{"formula": "beta-Ti3Au", "sg": "Pm-3n", "case": "Pt substituting for Ti, 1 in 24", "xc": "r²SCAN", "unit cell dimension a [angstrom]": 5.077, "average distance from the impurity site to the 14 nearest atoms [angstrom]": 2.945, "ΔV/V (per-atom volumes) [%]": -0.388}
{"formula": "V₂Ga", "case": "film with its surfaces parallel to the (110) planes, roughly 11 Å in thickness, outermost Ga sites occupied by Al", "xc": "LDA", "remark": "doubtful", "work function [eV]": 4.91}
{"formula": "U2Co2Al", "sg": "P4/mbm", "case": "Mn substituting for Co, 1 in 12", "xc": "r²SCAN", "unit cell dimension a [angstrom]": 7.061, "lattice parameter c [angstrom]": 3.342, "average distance from the impurity site to the 9 nearest atoms [angstrom]": 2.702, "ΔV/V (per-atom volumes) [%]": -0.128}
{"formula": "Zr2MoCu", "sg": "Fm-3m", "xc": "r²SCAN+rVV10", "density of states within about 0.4 eV of the Fermi energy [states/eV per atom]": 0.686}
{"formula": "rhombohedral PtPdAgB (11-20) surface", "sg": "No. 160", "case": "t_film = 7.7 Å", "xc": "r²SCAN", "density of states within about 0.2 eV of the Fermi energy [states/eV per atom]": 0.287}
{"formula": "trigonal La₂YLu₃O₉", "sg": "No. 156", "case": "neutral Lu_{La} defect (site 2 of 2), supercell of 60 atoms", "xc": "HSE03", "calculated widest band gap in the vicinity of the Fermi level [eV]": 4.683, "calculated energy gap between occupied and unoccupied states [eV]": 4.683}
{"formula": "hexagonal Mg₂Ni₃As (10-10) surface", "sg": "No. 194", "case": "t_film = 12.9 Å", "xc": "HSE06", "density of states within about 0.2 eV of the Fermi energy [states/eV per atom]": 0.410}
{"formula": "rhombohedral As₂SSe₂", "sg": "No. 166", "xc": "rev-vdW-DF2", "harmonic average of the effective mass of holes over crystal directions [mₑ]": 0.199, "G_H [GPa]": 27.55, "polycrystalline Young's modulus (Hill) [GPa]": 67.66, "elastic modulus C11 [GPa]": 120.3, "elastic modulus C12 [GPa]": 26.83}
{"formula": "tetragonal MgScHfFe", "sg": "No. 99", "case": "neutral V_{Mg} defect, supercell of 32 atoms", "xc": "HSE06", "density of states within about 0.4 eV of the Fermi energy [states/eV per atom]": 0.440, "spin polarization P close to the Fermi level [%]": 16.10, "net μ_spin per cell [μB]": 6.591, "largest single-site spin moment (m_max) [μB]": 1.891}
{"formula": "cubic SrTiO3", "sg": "Pm-3m", "xc": "HSE06", "calculated widest band gap in the vicinity of the Fermi level [eV]": 3.345, "calculated energy gap between occupied and unoccupied states [eV]": 3.345, "experiment": "band gap 3.1 eV (perovskite, indirect)"}
{"formula": "trigonal SrCoAsO₆ (11-20) surface", "sg": "No. 149", "case": "t_film = 7.3 Å", "xc": "GAM", "calculated energy band gap [eV]": 0.48}
{"formula": "tetragonal CaNi₄Si₆ (001) surface", "sg": "No. 121", "case": "t_film = 12.6 Å", "xc": "PBEsol", "work function [eV]": 4.39}
{"formula": "monoclinic Sc₄CoSb (110) surface", "sg": "No. 15", "case": "t_film = 12.8 Å", "xc": "r²SCAN", "specific surface energy [J/m²]": 0.90}
{"formula": "trigonal Hf₃Ta₂NbC₆", "sg": "No. 164", "case": "neutral V_{Hf} defect (site 1 of 2), supercell of 36 atoms", "xc": "OFR2", "density of states within about 0.4 eV of the Fermi energy [states/eV per atom]": 0.245}
{"formula": "tetragonal MnAg₃Se₄", "sg": "No. 121", "case": "Mo_{Mn} defect, 1 in every 4 substituted", "xc": "r²SCAN", "energy of substitution [eV]": -0.32}
{"formula": "SiWO5", "sg": "C2/c", "case": "Bi substituting for Si, 1 in 4", "xc": "r²SCAN", "average distance from the impurity site to the 4 nearest atoms [angstrom]": 2.208, "ΔV/V (per-atom volumes) [%]": -2.290}